According to r2SCAN, the complex formed by a Hf substitutional on Si and interstitial H in α-quartz silicon(IV) oxide (No. 154) (spin state with total moment 1 μB for defect charge 0 and 0 μB for defect charge -1, metastable form of the defect at charge -1) (remark: one charge is never the lowest (negative U)) has a mass-weighted displacement ΔQ between the charge states (0/-1) of 6.22 amu^½ Å and a largest displacement of an atom between the charge states (0/-1) of 0.87 Å.
According to HSE06, an As substitutional on N in beta-trisilicon tetranitride (3-coordinate N site, mean N–Si bond length 1.74 Å, spin-only moments 0 μB (charge 0) and 1 μB (charge -1)) (remark: one charge is never the lowest (negative U)) has a mass-weighted displacement ΔQ between the charge states (0/-1) of 2.66 amu^½ Å and a largest displacement of an atom between the charge states (0/-1) of 0.27 Å.
At the DD-r²SCAN level, an Os substitutional on Hf in m-hafnium(IV) oxide (μ_tot(q = -2) = 0 μB, μ_tot(q = -3) = 1 μB) (remark: one charge is never the lowest (negative U)) shows a mass-weighted displacement ΔQ between the charge states (-2/-3) of 17.74 amu^½ Å and a largest displacement of an atom between the charge states (-2/-3) of 1.22 Å.
According to r2SCAN, substitutional Pd in diamond cubic elemental silicon (μ_tot(q = 0) = 0 μB, μ_tot(q = -1) = 1 μB) (remark: the spin is unsure) has a mass-weighted displacement ΔQ between the charge states (0/-1) of 3.49 amu^½ Å and a largest displacement of an atom between the charge states (0/-1) of 0.19 Å.
According to DD-r²SCAN, the complex formed by an As substitutional on Si and a C monovacancy in 4H-carborundum (No. 186) (on the C h site and the Si h site, net spin polarization 0 μB in the +1 charge state and 1 μB in the 0 charge state) has a mass-weighted displacement ΔQ between the charge states (+1/0) of 1.88 amu^½ Å and a largest displacement of an atom between the charge states (+1/0) of 0.21 Å.